Compound, Space group, System, Theory, Remark, Electron effective mass m* [m0]
Ga₂AsP, "P4̄m2, tetragonal", -, DFT (r2SCAN), -, 0.09
Y2TaNbO8, P-4m2, 1 + 1 superlattice, DFT-PBE, -, 0.47
ZnMgCd₂S₂Se₂, "P3m1, trigonal", "m/n superlattice, m = 3, n = 3", DFT-PBEsol, -, 0.13
Zr2NiPtGe2, P-4m2, 1 + 1 superlattice, DFT-PBE, -, 0.75
Sn₂Ge₂Se₂TeS, "Pm, monoclinic", "m/n superlattice, m = 2, n = 2", r2SCAN+rVV10, doubtful, 0.25
Al₂Ga₂Se₃S₃, "P1, triclinic", "m/n superlattice, m = 1, n = 1", WC, -, 0.23
SnCs₂GeBr₆, "P4/mmm, tetragonal", "m/n superlattice, m = 1, n = 1", DFT (r2SCAN), doubtful: the gap is so narrow that the bands may be inverted, 0.12
cubic ZrSrO₃, "Pm3̄m, cubic", -, DFT-PBE, -, 0.49
Bi₂LiNaTe₄, "I4̄m2, tetragonal", "m/n superlattice, m = 1, n = 1", r2SCAN+rVV10, -, 0.07
Li₃PS₄, "I4̄2m, tetragonal", -, mBJ, -, 1.46
Ba2CuO2Br, R-3m, -, PBE+D3(BJ), -, 0.91
SbAsS₂I₂, "Pmc2₁, orthorhombic", "m/n superlattice, m = 2, n = 2", GLLB-SC, -, 0.35
Zn₂SeS, "P3m1, trigonal", "m/n superlattice, m = 4, n = 4", DFT (r2SCAN), -, 0.16
Zn₄TeSSe₂, "P3m1, trigonal", "m/n superlattice, m = 2, n = 2", rev-vdW-DF2, -, 0.09
AlGaAsP, "Pm, monoclinic", "m/n superlattice, m = 3, n = 3", DFT-PBE, -, 0.12
SrSeS, "Cmme, orthorhombic", "m/n superlattice, m = 2, n = 2", DFT (r2SCAN), -, 0.79